{"formula": "gaseous TiCl4(NMe3)", "case": "name: tetrachloro(trimethylamine)titanium", "xc": "binary-encounter-Bethe (BEB) theory on G0W0 levels//ωB97X-D3(BJ)", "remark": "not checked against measurements", "Maxwellian EII rate coefficient at kT_e = 2 eV [m³/s]": 5.3e-16, "Maxwellian EII rate coefficient at kT_e = 3 eV [m³/s]": 5.1e-15, "Maxwellian EII rate coefficient at kT_e = 5 eV [m³/s]": 3.7e-14, "Maxwellian EII rate coefficient at kT_e = 10 eV [m³/s]": 2e-13}
{"formula": "gaseous BiI2", "case": "name: bismuth diiodide", "xc": "binary-encounter-Bethe (BEB) theory on G0W0 levels//ωB97X-D3(BJ)", "remark": "not checked against measurements", "Maxwellian EII rate coefficient at kT_e = 2 eV [m³/s]": 1.3e-15, "Maxwellian EII rate coefficient at kT_e = 3 eV [m³/s]": 8.5e-15, "Maxwellian EII rate coefficient at kT_e = 5 eV [m³/s]": 4.2e-14, "Maxwellian EII rate coefficient at kT_e = 10 eV [m³/s]": 1.7e-13}
{"formula": "gaseous ZrCpF2", "case": "name: (cyclopentadienyl)difluorozirconium", "xc": "binary-encounter-Bethe (BEB) theory on G0W0 levels//ωB97X-D3(BJ)", "remark": "not checked against measurements", "Maxwellian EII rate coefficient at kT_e = 2 eV [m³/s]": 8.6e-16, "Maxwellian EII rate coefficient at kT_e = 3 eV [m³/s]": 4.9e-15, "Maxwellian EII rate coefficient at kT_e = 5 eV [m³/s]": 2.6e-14, "Maxwellian EII rate coefficient at kT_e = 10 eV [m³/s]": 1.2e-13}
{"formula": "gaseous AlCl2(NHMe)", "case": "name: dichloro(methylamido)aluminium", "xc": "binary-encounter-Bethe (BEB) theory on G0W0 levels//ωB97X-D3(BJ)", "remark": "not checked against measurements", "Maxwellian EII rate coefficient at kT_e = 2 eV [m³/s]": 2.9e-16, "Maxwellian EII rate coefficient at kT_e = 3 eV [m³/s]": 2.7e-15, "Maxwellian EII rate coefficient at kT_e = 5 eV [m³/s]": 1.9e-14, "Maxwellian EII rate coefficient at kT_e = 10 eV [m³/s]": 1e-13}
{"formula": "gaseous CoMe(CO)2", "case": "name: dicarbonyl(methyl)cobalt", "xc": "binary-encounter-Bethe (BEB) theory on Hartree-Fock orbitals with an ωB97M-V threshold", "remark": "not checked against measurements; its ionization threshold is unsure", "Maxwellian EII rate coefficient at kT_e = 2 eV [m³/s]": 3.9e-16, "Maxwellian EII rate coefficient at kT_e = 3 eV [m³/s]": 2.4e-15}
{"formula": "gaseous SbMe2(tBu)", "case": "name: (tert-butyl)dimethylantimony", "xc": "binary-encounter-Bethe (BEB) theory on Hartree-Fock orbitals with an ωB97M-V threshold", "remark": "not checked against measurements", "Maxwellian EII rate coefficient at kT_e = 2 eV [m³/s]": 8.8e-16, "Maxwellian EII rate coefficient at kT_e = 3 eV [m³/s]": 5.7e-15, "Maxwellian EII rate coefficient at kT_e = 5 eV [m³/s]": 3.2e-14, "Maxwellian EII rate coefficient at kT_e = 10 eV [m³/s]": 1.6e-13}
{"formula": "gaseous BMe3(AsH3)", "case": "name: (arsine)trimethylboron", "xc": "binary-encounter-Bethe (BEB) theory on G0W0 levels//ωB97X-D3(BJ)", "remark": "not checked against measurements", "Maxwellian EII rate coefficient at kT_e = 2 eV [m³/s]": 3.6e-16, "Maxwellian EII rate coefficient at kT_e = 3 eV [m³/s]": 3.4e-15, "Maxwellian EII rate coefficient at kT_e = 5 eV [m³/s]": 2.4e-14, "Maxwellian EII rate coefficient at kT_e = 10 eV [m³/s]": 1.3e-13}
{"formula": "gaseous SeH(OSiMe3)", "case": "name: hydrido(trimethylsiloxo)selenium", "xc": "binary-encounter-Bethe (BEB) theory on G0W0 levels//ωB97X-D3(BJ)", "remark": "not checked against measurements", "Maxwellian EII rate coefficient at kT_e = 2 eV [m³/s]": 5.3e-16, "Maxwellian EII rate coefficient at kT_e = 3 eV [m³/s]": 4.1e-15, "Maxwellian EII rate coefficient at kT_e = 5 eV [m³/s]": 2.7e-14, "Maxwellian EII rate coefficient at kT_e = 10 eV [m³/s]": 1.4e-13}
{"formula": "gaseous SiOBr", "case": "name: bromooxosilicon", "xc": "binary-encounter-Bethe (BEB) theory on G0W0 levels//ωB97X-D3(BJ)", "remark": "not checked against measurements", "Maxwellian EII rate coefficient at kT_e = 2 eV [m³/s]": 1.8e-16, "Maxwellian EII rate coefficient at kT_e = 3 eV [m³/s]": 1.7e-15, "Maxwellian EII rate coefficient at kT_e = 5 eV [m³/s]": 1.2e-14, "Maxwellian EII rate coefficient at kT_e = 10 eV [m³/s]": 6.1e-14}
{"formula": "gaseous Ru(CO)3(PH3)", "case": "name: tricarbonyl(phosphine)ruthenium", "xc": "binary-encounter-Bethe (BEB) theory on G0W0 levels//ωB97X-D3(BJ)", "remark": "not checked against measurements", "Maxwellian EII rate coefficient at kT_e = 2 eV [m³/s]": 1.1e-15, "Maxwellian EII rate coefficient at kT_e = 3 eV [m³/s]": 6.5e-15, "Maxwellian EII rate coefficient at kT_e = 5 eV [m³/s]": 3.3e-14, "Maxwellian EII rate coefficient at kT_e = 10 eV [m³/s]": 1.5e-13}
{"formula": "gaseous HfCl2(NEt2)", "case": "name: dichloro(diethylamido)hafnium", "xc": "binary-encounter-Bethe (BEB) theory on G0W0 levels//ωB97X-D3(BJ)", "remark": "not checked against measurements", "Maxwellian EII rate coefficient at kT_e = 2 eV [m³/s]": 1e-15, "Maxwellian EII rate coefficient at kT_e = 3 eV [m³/s]": 6.8e-15, "Maxwellian EII rate coefficient at kT_e = 5 eV [m³/s]": 3.9e-14, "Maxwellian EII rate coefficient at kT_e = 10 eV [m³/s]": 1.9e-13}
{"formula": "gaseous S(O)H", "case": "name: hydridooxosulfur", "xc": "binary-encounter-Bethe (BEB) theory on G0W0 levels//ωB97X-D3(BJ)", "remark": "not checked against measurements", "Maxwellian EII rate coefficient at kT_e = 2 eV [m³/s]": 9.4e-17, "Maxwellian EII rate coefficient at kT_e = 3 eV [m³/s]": 8.5e-16, "Maxwellian EII rate coefficient at kT_e = 5 eV [m³/s]": 6e-15, "Maxwellian EII rate coefficient at kT_e = 10 eV [m³/s]": 3.3e-14}
{"formula": "gaseous AlMe2(OPh)", "case": "name: dimethyl(phenoxo)aluminium", "xc": "binary-encounter-Bethe (BEB) theory on G0W0 levels//ωB97X-D3(BJ)", "remark": "not checked against measurements", "Maxwellian EII rate coefficient at kT_e = 2 eV [m³/s]": 8.3e-16, "Maxwellian EII rate coefficient at kT_e = 3 eV [m³/s]": 6e-15, "Maxwellian EII rate coefficient at kT_e = 5 eV [m³/s]": 3.6e-14, "Maxwellian EII rate coefficient at kT_e = 10 eV [m³/s]": 1.8e-13}
{"formula": "gaseous SiEtF2", "case": "name: ethyldifluorosilicon", "xc": "binary-encounter-Bethe (BEB) theory on G0W0 levels//ωB97X-D3(BJ)", "remark": "not checked against measurements", "Maxwellian EII rate coefficient at kT_e = 2 eV [m³/s]": 1.7e-16, "Maxwellian EII rate coefficient at kT_e = 3 eV [m³/s]": 1.5e-15, "Maxwellian EII rate coefficient at kT_e = 5 eV [m³/s]": 1.1e-14, "Maxwellian EII rate coefficient at kT_e = 10 eV [m³/s]": 6.3e-14}
{"formula": "gaseous GeCl(OH)", "case": "name: chloro(hydroxo)germanium", "xc": "binary-encounter-Bethe (BEB) theory on G0W0 levels//ωB97X-D3(BJ)", "remark": "not checked against measurements", "Maxwellian EII rate coefficient at kT_e = 2 eV [m³/s]": 1.9e-16, "Maxwellian EII rate coefficient at kT_e = 3 eV [m³/s]": 1.8e-15, "Maxwellian EII rate coefficient at kT_e = 5 eV [m³/s]": 1.2e-14, "Maxwellian EII rate coefficient at kT_e = 10 eV [m³/s]": 6.3e-14}
{"formula": "gaseous SiCl(OH)2", "case": "name: chlorodihydroxosilicon", "xc": "binary-encounter-Bethe (BEB) theory on G0W0 levels//ωB97X-D3(BJ)", "remark": "not checked against measurements", "Maxwellian EII rate coefficient at kT_e = 2 eV [m³/s]": 2.2e-16, "Maxwellian EII rate coefficient at kT_e = 3 eV [m³/s]": 1.8e-15, "Maxwellian EII rate coefficient at kT_e = 5 eV [m³/s]": 1.2e-14, "Maxwellian EII rate coefficient at kT_e = 10 eV [m³/s]": 6.6e-14}